* RhF₆* dissociation to RhF₅* + F* on F/Rh(111) with an initial coverage of 9.9 F atoms/nm², 1.01 nm² cell: RPBE//rev-vdW-DF2 (remark: it binds differently on the clean surface) energy of the transition state less that on the clean surface, both relative to the gas 2.83 eV
* reaction Ir(cod)(Cp)* → Ir(Cp)* + cod* on Ir(211) precovered with 7.7 O per nm², 1.82 nm² cell, cod: 1,5-cyclooctadiene: optB88-vdW//rev-vdW-DF2 (remark: the same calculation in rev-vdW-DF2 missed its lab check on clean surfaces' barriers; the clean surface was searched harder than the layer; it binds differently on the clean surface; the clean surface's value is doubtful) energy of the transition state less that on the clean surface, both relative to the gas -1.39 eV
* bond-breaking step CH₃CH₂OH* → CH₃CHOH* + hydrogen adatom on ruthenium (0001) with a preadsorbed CH₂CHCHCH₂ density of 2.0 nm⁻², 1.02 nm² cell: optB88-vdW//rev-vdW-DF2 (remark: the same calculation in rev-vdW-DF2 missed its lab check on clean surfaces' barriers; it binds differently on the clean surface) energy of the transition state less that on the clean surface, both relative to the gas 0.23 eV